formula  symmetry  system  theory  remark  result
Zr3AuZn2  P4/mmm  -  LDA (VWN)  -  mean density of states in a window of roughly ±0.2 eV centred on EF 0.732 states/eV per atom
A15 Cr3Pt  Pm-3n  P = 3 GPa  DFT (PBEsol)  -  mean density of states in a window of roughly ±0.2 eV centred on EF 1.453 states/eV per atom
Sr2MnO3  Immm  -  hybrid DFT (HSE06)  -  mean density of states in a window of roughly ±0.2 eV centred on EF 0.078 states/eV per atom; spin polarisation of the electronic states near the Fermi level -5.26 %; largest atomic spin magnetic moment 3.512 Bohr magnetons
Mg2Sc2Ni  I4/mmm  -1% biaxial strain in the (001) plane  DFT (LDA)  -  mean density of states in a window of roughly ±0.2 eV centred on EF 0.595 states/eV per atom; energy difference ΔE with respect to the unstrained lattice 1.317 meV/atom; avg. in-plane stress (+ = tension) -0.908 GPa
Mo2SSe2Te  P3m1  cell parameters taken from Hf2SSe2Te  DFT (LDA)  -  mean density of states in a window of roughly ±0.2 eV centred on EF 0.922 states/eV per atom; largest atomic spin magnetic moment 0.000 Bohr magnetons
HfFe5  F-43m  -  DFT (r2SCAN)  -  mean density of states in a window of roughly ±0.2 eV centred on EF 0.366 states/eV per atom; spin polarisation of the electronic states near the Fermi level -26.84 %; largest atomic spin magnetic moment 3.037 Bohr magnetons
Zr2Ir3Cd2  R-3m  -  r²SCAN+rVV10+SOC  -  mean density of states in a window of roughly ±0.2 eV centred on EF 0.460 states/eV per atom
MgCaPt2Al2  P-3m1  -  mBEEF  -  mean density of states in a window of roughly ±0.2 eV centred on EF 0.387 states/eV per atom
CaAuCu  Imm2  -  DFT (r2SCAN)  -  mean density of states in a window of roughly ±0.2 eV centred on EF 0.349 states/eV per atom
HfZrSi2As2  P4mm  cell parameters taken from HfZrGe2As2  vdW-DF-cx  doubtful  mean density of states in a window of roughly ±0.2 eV centred on EF 0.362 states/eV per atom
TaNbFe  Imma  -  PBEsol+SOC  -  mean density of states in a window of roughly ±0.2 eV centred on EF 1.116 states/eV per atom
YPdAg4  F-43m  -  r²SCAN+SOC  -  mean density of states in a window of roughly ±0.2 eV centred on EF 0.626 states/eV per atom
LaMgPd2Zn  I-4m2  on the lattice of SrMgPd2Zn  hybrid DFT (HSE06)  -  mean density of states in a window of roughly ±0.2 eV centred on EF 0.424 states/eV per atom
Mg2PtCu  I4/mmm  on the lattice of Mg2PtPd  rSCAN  -  mean density of states in a window of roughly ±0.2 eV centred on EF 0.322 states/eV per atom; mean Fermi velocity ⟨vF⟩ 10.04 10⁵ m/s
Sc5RuAl4  P4/mmm  -  MS-PBEl  -  mean density of states in a window of roughly ±0.2 eV centred on EF 0.361 states/eV per atom
MgScPt  Cmcm  -  DFT (LDA)  -  mean density of states in a window of roughly ±0.2 eV centred on EF 0.645 states/eV per atom